Calculated properties

RPBE on r2SCAN+rVV10 geometries gives a short-circuited TiN(111)/Hf₀.₅Zr₀.₅O₂(001)/TiN(111) capacitor with a polar Pca2_1 film and Ti-terminated electrodes (8 cation planes (ordered alloy), rock-salt TiN under strain to fit the film, abrupt single-domain interfaces, polarization taken relative to cubic fluorite, Ru for the metal of the electrode's first plane at the top interface, polarized away from the top interface) (remark: not checked against measurements; the film became distorted at an interface) an Ez in the film (+z along the out-of-plane polarization) of -5.1 MV/cm.
B2GP-PLYP-D3(BJ)//ωB97X-D3(BJ) gives the gas-phase dissociative ionization e⁻ + BCl2(iPr-amd) → BCl(iPr-amd) + Cl⁺ + 2 e⁻ (iPr-amd: N,N'-diisopropylacetamidinato) (remark: not checked against measurements) a thermochemical threshold at 0 K of 17.34 eV.
a mean-field microkinetic model on rev-vdW-DF2 (worse than guessing on published processes) gives thermal ALD of RuAl on Al-terminated RuAl(100) from Ru(acac)2(CO)2, then Al(C2H5)3 (doses: 10 Pa for 2 s then 100 Pa for 10 s, with 5 s purges, acac: acetylacetonate) (remark: this model missed its lab check; the precursor already loosens a ligand as it lands; the model has no sink for the precursor's carbon, so any that stays limits growth; no growth of RuAl, with solid Al2O3 favoured; that may be false, as this functional puts deposition too far uphill; the co-reactant alone keeps depositing its own metal) a net growth per cycle (GPC) of Al at 300 °C of 0.033 atoms/nm².
PBEsol on r2SCAN geometries gives substitutional Y on the Mo site (Y_Mo) in orthorhombic Mo₂C (space group Pbcn) (element-rich limits at μi = μi(pure element) or where a vacancy formation energy reaches zero, other compounds neglected) (remark: not checked against measurements) a solution energy of Y under Mo-rich conditions, relative to bulk Y of 0.71 eV and a solution energy of Y under C-rich conditions, relative to bulk Y of 0.41 eV.
r²SCAN predicts that an Ni atom dissolved interstitially in amorphous Zn₂SiO₄ (total cell charge -1, mean over cells of the lowest-energy site) (remark: this method missed its lab check; a learned potential made the glass) has a shortest Ni–X distance (X = any atom) of 1.93 angstrom.
HSE06-D3(BJ)//r2SCAN+rVV10 gives the etch step (*Si)2(*SiCl)GeCl + Cl(g) → (*Si)(*SiCl)GeCl2 + *Si• (Cl• breaking the Ge-Si back bond, from the Ge side) on Si₀.₅Ge₀.₅(100)-2×1 capped with one Cl per dimer atom (starting geometry around one Ge atom: Ge-Cl bond of 2.16 Å, Ge-Si bonds of 2.40, 2.41 and 2.46 Å, in a cell of 1.22 nm²) (remark: not checked against measurements; its electronic state is in doubt; one random arrangement of the alloy; without the halogen atom's spin-orbit coupling) a reaction energy from the separated reactants to the product of -1.22 eV.
HSE06//r2SCAN+rVV10 predicts that initially bare hexagonal La2O3(0001), after replacing 3.3 O per nm² by 2 F each (1.20 nm² cell) (remark: a rebuilt layer, which a real surface needn't reach) has a vacuum level offset between the modified and unmodified surfaces (modified minus unmodified), referenced to the bulk-like region of the slab of -0.42 eV.
r2SCAN ΔSCF on r2SCAN+rVV10 geometries predicts that a Si atom (in C4H10NSi; bonded to N, and to 3 Rh of the surface) of reacted SiH3(NEt2) (split into C4H10NSi (on Rh) and 3 × H (on Rh)) on bare Rh(111) (coverage 1.01 per nm²) (remark: its lab check passed, but had no case like this; other products may be lower) has a Si 2p3/2 core-level binding energy (CLBE, Fermi-level reference, aligned to one measured peak) of 99.34 eV.
r²SCAN gives substitutional C on the Al site (C_Al) in luzonite AlGa₃As₄ (ordered alloy) a QTAIM charge of the C atom with the defect in the +1 charge state of -0.83 e, a QTAIM charge of the C atom with the defect in the 0 charge state of -0.70 e and a QTAIM charge of the C atom with the defect in the -1 charge state of -0.98 e.
ωB97X-D3(BJ) gives the vapor-phase conversion of PtCl₂(CO) into PtH(GeH₃)Cl₂(CO) via GeH₄ oxidative addition (remark: a species has a lower, rearranged form; the bond is only partly broken in the product) a d(Ge–H) of the broken bond in the product of 1.98 angstrom, a residual Ge···H Mayer bond order in the product after cleavage of that bond of 0.28, a length of the newly formed Pt–Ge bond in the product of 2.47 angstrom, a Mayer bond order (MBO) of the newly formed Pt–Ge bond in the product of 0.63, a length of the newly formed Pt–H bond in the product of 1.59 angstrom and a Mayer bond order (MBO) of the newly formed Pt–H bond in the product of 0.62.
r²SCAN gives an O atom (bonded to 1 In, 1 Ga and 2 Zn; 2.90 Å from the defect) at an O vacancy holding one H (charge -1; as H on metal; the missing O was bonded to 3 In; nearest metals In at 1.9 Å, In at 2.2 Å, In at 2.2 Å, Zn at 3.5 Å and Zn at 3.5 Å) in amorphous indium gallium zinc oxide with an atomic ratio of In:Ga:Zn = 3:1:2 (remark: such values missed their lab check; a learned potential made the glass; it may ionize in a larger cell; metals trap two of the electrons, and in HSE06 such forms are almost never as stable as charge +1; includes a lasting rearrangement of the glass; the sign means little, as η is near 1) a NQCC C_Q for ¹⁷O of -3.02 MHz and an electric-field-gradient (EFG) asymmetry η of 0.99.
PBEsol on HSE06 geometries predicts that a Nb–H defect pair (Nb_Hf–Hᵢ) in monoclinic HfO₂ (space group P2₁/c) (charge -1, spin 1/2, about C1 symmetry, nucleus: Nb with 1 H at 1.76 Å and 7 O at 2.08 to 2.32 Å, part of the defect and with the most spin) (remark: transition-metal guests' couplings missed their lab check; the orbital term is left out, and may be large) has an axial part (A∥ − A_iso)/2 of the niobium-93 hyperfine tensor of -89.7 MHz.
rev-vdW-DF2 predicts that the band of the C-C stretch of CH bonded to two C and Pt (mixed with the bend of CH bonded to two C and Pt; the 2nd highest in wavenumber of 3 such; 2 modes per cell) at the reacting site after the step Pt(MeCp)Me3 → Pt(MeCp)Me2* + Me* on Ru(0001)-(2×2)-O (hcp hollow, 1/4 ML) (lateral cell size 1.0 nm²) (remark: not checked against measurements; the product may have lower forms) has a surface-normal component of the infrared intensity per cell of 1.4 km/mol.
harmonic transition-state theory on optB88-vdW//rev-vdW-DF2 predicts that the reaction Ni(iPr-amd)* → Ni(CH3CH(CH2)NC(CH3)NCH(CH3)CH3)* + H* on Ni/Si-terminated NiSi(010) (axes b < a < c) (iPr-amd: N,N'-diisopropylacetamidinate) (remark: the same calculation in rev-vdW-DF2 missed its lab check on barriers; the barrier may be too low, as DFT didn't follow the whole path) has a log₁₀ of the forward rate constant kf (s⁻¹) at 200 °C of -0.4, a log₁₀ of the forward rate constant kf (s⁻¹) at 300 °C of 1.7, a log₁₀ of the forward rate constant kf (s⁻¹) at 400 °C of 3.2 and a log10 of the reverse reaction rate per site in s⁻¹ at unit coverages and 300 °C of -3.3.
r2SCAN+rVV10 gives the band of the antisymmetric C-H stretch of CH3 bonded to N (2 modes per cell) at the reacting site before the step NMe2* → MeN=CH2* + H* (earlier: NMe2 is adsorbed alone) on clean (110) surface of molybdenum (lateral cell size 1.1 nm²) (remark: such values missed their lab check in r2SCAN+rVV10) a position of the band's lowest-lying mode in the harmonic approximation of 3024 cm⁻¹ and a position of the band's highest-lying mode in the harmonic approximation of 3029 cm⁻¹.
HSE predicts that substitutional Cu on the Al site (Cu_Al) in zincblende AlAs (lowest-energy structure taken separately for each charge) (remark: not checked against measurements) has a (−1/−2) charge transition level above the VBM of 1.06 eV, a dε(-1/-2)/dP, referenced to the VBM of 10 meV/GPa and a pressure coefficient of the (-1/-2) transition level relative to the conduction band, as depth below the CBM of -31 meV/GPa.
LDA predicts that Sc-substituted wurtzite ZnO (cation-site fraction 8.33%) with compensating cation vacancies (cation-site fraction 4.17%) (zero stress, single Zn₄₂Sc₄O₄₈ SQS, monodomain state) (remark: the same calculation in r2SCAN+rVV10 missed its lab check) has a d31 of -9.2 pm/V and a d15 of -11.4 pm/V.
PBE0-D3(BJ)/SMD//B3LYP-D4 gives H₃O⁺-assisted hydrolysis of Sn(OH)₂F–OSn(OH)₃ (a cluster mimicking SnO₂) at the Sn–O bond in water (3 additional explicit water molecules, 1 M etchant, hydrolysis) (remark: this method missed its lab check; the metal has fewer neighbors than in many solids, so may react far more easily than its film; the metal may hold too few waters; ωB97M-V's barriers on metals are below measured ones; forms with a further bridge, which can be much lower, were left out) a Gibbs free energy of activation ΔG‡ at 25 °C for the greatest climb from the reactants or any previously reached minimum of 47.5 kJ/mol and a base-10 logarithm of the per-bond Eyring rate in s⁻¹ at 25 °C and an etchant concentration of 1 mol L⁻¹ of 4.5.
HSE gives Ta on Ge's site in rutile GeO2 (space group P42/mnm) (in its lowest form at each charge) (remark: the supercell may bias an open shell's anisotropy; not checked against measurements) a hydrostatic strain-induced shift in formation energy for charge state q = 0 at ΔV/V = -1.5% of 192 meV, a hydrostatic strain-induced shift in formation energy for charge state q = 0 at ΔV/V = +1.5% of -181 meV, a strain-induced shift in formation energy under -2% in-plane biaxial strain on (001), charge state q = 0 of 206 meV, a ΔE^f (q = 0, σ ∥ [100], ε = -1%) of 22 meV and a ΔE^f (q = 0, σ ∥ [100], ε = +1%) of -22 meV.
r2SCAN+rVV10 predicts that Cs single atom + V_S(top) + V_S(bottom), nearest pair, in free-standing 1T-ZrS₂ monolayer (in its adsorbed configuration) (remark: this method missed its lab check) has an out-of-plane distance from the centre plane of the sheet of 3.47 angstrom.
optB88-vdW//rev-vdW-DF2 predicts that the surface reaction NHN_ads → NH_ads + N_ads on single-crystal Ir(100) (remark: the same calculation in rev-vdW-DF2 missed its lab check) has a forward barrier Ea,fwd, referenced to the adsorbed reactant of 0.47 eV.
optB88-vdW//rev-vdW-DF2 gives the reaction AlI3* → AlI2* + I* on Al-terminated γ-TiAl(110) precovered with 8.8 CH3 per nm² (1.37 nm² cell) (remark: the same calculation in rev-vdW-DF2 missed its lab check on clean surfaces' barriers; the layer has a lower arrangement that the search missed; the barrier may be too high, as the path starts above the reactants' lowest state; the saddle has no imaginary mode on a rigid slab; the surface itself rearranges; the search may have missed a lower arrangement of the layer; may include a further rebuilding of the surface; the layer is metastable) a transition-state energy referenced to the vapour-phase reactant of -0.03 eV.
binary-encounter-Bethe (BEB) theory on G0W0 levels//ωB97X-D3(BJ) gives gaseous TiH (name: titanium monohydride) (remark: not checked against measurements) a maximum total electron-impact ionization cross section of 6.07 Å² and an electron impact energy at maximum σ_ion of 56 eV.
r2SCAN on r2SCAN+rVV10 geometries gives a C atom (bonded to 3 H and N; one of 6 alike) of intact adsorbed HfCp(NMe2)3 on (1̄11)-oriented monoclinic ZrO₂ after surface hydroxylation (4.5 × 10¹⁴ OH/cm² in bridging sites) (coverage = 0.75/nm2) (remark: partly dissociated, with a bond stretched by over 18%; at best metastable, as a reacted form is lower; a bond of the surface opens) a ground-state q_Bader(C) of 0.28 e, a final-state partial charge on C from Bader analysis, including the charge of the core hole of -0.82 e, a Bader electrons gained by the adsorbate upon core-hole creation (overestimates the charge transfer) of 0.14 and a difference between the highest and lowest initial-state C 1s shifts of like atoms of 0.49 eV.
HISS gives O_i near Al₂O₃/Ga-terminated GaAs(001) (1.0 Å into the amorphous Al2O3 from interface 2, the lower cation-terminated (001) face of GaAs against Al2O3, bonded to 1 Al + 2 Ga at charge +2, bonded to 1 Al + 2 Ga at charge -2, Fermi level at the VBM of GaAs, against O2 molecules) (remark: one site in one model; the defect moves or rebonds away from this site; not checked against measurements) a formation energy of the -2 charge state of 0.61 eV.
HSE predicts that Ca on Y's site next to Hf on Y's site in cubic Y2O3 (space group Ia-3) (charge -1, spin 1/2, on the Y site with 6 O at a mean 2.28 Å and the Y site with 6 O at a mean 2.28 Å, about C1 symmetry, nucleus: Y with 6 O at 2.24 to 2.38 Å, 3.79 Å from the atom with the most spin) (remark: hardly checked against measurements for such a metal; the orbital term is left out, and may be large; the isotropic part lacks core polarization) has a ⁸⁹Y isotropic hyperfine coupling constant of -21.0 MHz and a ⁸⁹Y uniaxial hyperfine constant (A∥ − a_iso)/2 of -2.64 MHz.
DD-PBE0 on HSE06 geometries predicts that substitutional W on the Hf site (W_Hf) in ZrHfO₄ (space group Pc) (polar orthorhombic phase, Hf and Zr in alternate (001) planes, charge +1, spin 1/2, about C1 symmetry, nucleus: Zr with 7 O at 2.02 to 2.27 Å, 3.42 Å from the atom with the most spin) has a spin density integrated over the atom's Voronoi cell of 0.007 electrons.
r2SCAN+rVV10 gives a freestanding (110)-oriented rutile TiO₂ (P42/mnm) film 6 cation layers thick (2×1 cell, bare, 2 Y_Ti + 1 V_O per 38 Å² cell, dopants in the second cation layer) (remark: not checked against measurements; the k-mesh can miss a band edge) an ionization potential (IP) at the face nearest the dopants of 7.93 eV, an ionization energy I of the face farther from the dopants of 7.69 eV, an electron affinity (EA) at the face closest to the dopants of 5.52 eV, an electron affinity (EA) at the face farther from the dopants of 5.28 eV and a calculated Eg (counting any surface states) of 2.41 eV.
HISS predicts that a Si-on-Hf antisite defect (Si_Hf) in tetragonal HfSiO₄ (space group I4₁/amd) (total spin moment of 1 μB in the +1 charge state and 0 μB in the 0 charge state) (remark: the same atoms are lower as another defect; such barriers missed their lab check, and real ones can be far lower) has a classical hole capture barrier at charge 0 from the configuration coordinate diagram of 0.00 eV and an activation barrier for capture of a hole at charge 0, Marcus model of 0.01 eV.
HSE06 ΔSCF on r2SCAN+rVV10 geometries predicts that a Cl atom (in Cl3W; bonded to W) of reacted WCl5 (split into Cl3W (on Si) and 2 × Cl (on Si)) on pristine p(2×2)-reconstructed Si(100) with buckled dimers (coverage = 0.85/nm2) (remark: its lab check passed, but had no case like this; other products may be lower; less sure, as electrons probably drifted into a level that the hole pulls down) has a Cl 2p3/2 binding energy (referenced to the vacuum level of the adsorbate-free surface, calibrated to one measured line) of 203.91 eV.
rev-vdW-DF2 on r2SCAN+rVV10 geometries predicts that the reaction Si-O + H2S → Si-SH + H-O of one molecule with one Si-O bond in porous organosilicate glass (SiCOH) with a CH3:Si ratio of 2:3 (Si₂₇C₁₈O₄₅H₅₄ model) (one representative site, d(Si–O) = 1.62 Å, ∠Si–O–Si = 141°, attacked Si bound to 3 O + 1 C, leaving O to 2 Si) (remark: not checked against measurements; the glass is a bond-switching model) has a reactant complex energy with respect to the isolated molecule and the empty glass of -0.29 eV.
PBEsol on r2SCAN geometries predicts that an extra K atom in amorphous Ru72B28 (relaxed from the largest voids, mean over sites) (remark: not checked against measurements; a learned potential made the glass) has a formation energy in the K-rich limit (bulk K reference) of 4.77 eV.